{"formula": "Y3RhIr2", "sg": "Cmmm, no. 65", "xc": "r²SCAN", "C44 [GPa]": 50.5, "C55 [GPa]": 50.8, "C66 [GPa]": 23.5}
{"formula": "LiZnPdF6", "sg": "P4_2nm, no. 102", "xc": "r2SCAN shifted to the HSE06 gap", "calculated absorption onset relative to the band gap [eV]": 0.10, "photon energy at which the direct absorption coefficient reaches 10 μm⁻¹ [eV]": 4.48, "linear absorption coefficient (direct transitions, 589 nm) [per μm]": 0.00, "theoretical maximum power conversion efficiency of a 0.5 μm thick solar cell from direct absorption [%]": 8.2}